Compound, Space group, Functional, ħω_p [eV], rms Fermi velocity ⟨v_F²⟩^(1/2) [×10⁵ m/s], Product of resistivity and mean free path [×10⁻¹⁶ Ω m²], Lowest free-carrier plasma energy [eV], Plasma frequency along the direction where it is highest [eV], Resistivity scaling figure of merit ρλ for the best axis [×10⁻¹⁶ Ω m²]
Ta3WSe8, #8, r²SCAN+rVV10, 1.05, 2.33, 117, 0.80, 1.29, 92.2